Simulation summary

According to HSEsol, CuMg2InS4 in I-42m has a calculated least direct gap of 2.45 eV, a calculated band gap with spin-orbit coupling of 2.44 eV, a density of 3.42 g/cm³ and an energy above competing phases of 40 meV/atom.